DFT results

Within r²SCAN on r²SCAN+rVV10 geometries, a substrate-free Hf₀.₅Zr₀.₅O₂ film 6 cation layers thick, cut parallel to the (101) plane of the tetragonal P42/nmc crystal (indices on the 3.6×3.6×5.2 Å cell, Hf/Zr in alternate planes, no passivation, 2 Nd_Hf and 1 V_O per 45 Å² supercell, dopants in the top cation layer) (remark: the same calculation in r2SCAN+rVV10 missed its lab check; the doped film is only metastable; includes the doped film's leaving its phase with the dopants in the middle) is found to have a Nd segregation energy relative to the central layer of the film, negative for favorable segregation of -0.503 eV per Nd.